According to PBE+D3, neutral copper at an interstitial site in β-Sn3N4 (P63/m, hexagonal) (28-atom cell, N-rich growth conditions) (remark: doubtful: it includes the strain energy of another functional's geometry) has a defect formation energy of 1.02 eV. According to MACE-MPA-0 (machine-learned potential), a neutral vacancy on the aluminum sublattice (site 2 of 2) in GaAl4N5 (C2/m, monoclinic) (30-atom supercell, referenced to the pure elements) has a defect formation energy of 5.61 eV. According to r2SCAN+D4, a neutral vacancy on the aluminum sublattice in Al2S3 (R-3c, rhombohedral) (40-atom cell, S-rich growth conditions) has a defect formation energy of 3.46 eV. According to PET-OMat-S (machine-learned potential), a neutral vacancy on the zinc sublattice in ZnTe (I-4m2, tetragonal) (in-plane strain: -1% biaxial, plane: (001), cell size: 32 atoms, μ_Te at the Te-rich limit) has a defect formation energy of 1.17 eV. At the DFT-LDA level, a neutral vacancy on the silicon sublattice (next to 4 Si and 4 Zr) in C49 ZrSi2 (54-atom cell, Si-rich growth conditions) (remark: doubtful: it includes the strain energy of another functional's geometry) shows a defect formation energy of 1.79 eV. According to DFT-LDA, a neutral In vacancy (next to 3 As and 3 P) in In3P2As (P-3m1) (24-atom cell, from the pure elements) (remark: doubtful: it includes the strain energy of another functional's geometry) has a defect formation energy of 2.32 eV. At the r2SCAN meta-GGA level, a neutral vacancy on the zirconium sublattice in HfZr4N5 (I4/m, tetragonal) (30-atom supercell, referenced to the pure elements) shows a defect formation energy of 2.19 eV. According to r2SCAN meta-GGA, neutral oxygen at an interstitial site in body-centered cubic Mo (54-atom supercell, referenced to the pure elements) (remark: doubtful) has a defect formation energy of -0.10 eV.